First-principles data

With r2SCAN on HSE06 geometries, we obtain for Zn on Al's site next to Zn on Al's site in wurtzite AlN (P63mc) (charge -1, spin 1/2, about Cs symmetry, nucleus: N with 2 Al at 1.86 Å and 2 Zn at 2.03 to 2.10 Å, with the most spin) (remark: in a test radical the isotropic part was over 25% off the all-electron value) an isotropic ¹⁴N hyperfine coupling a of 30.5 MHz and an axial ¹⁴N hyperfine coupling b (A∥ = a + 2b) of 24.9 MHz.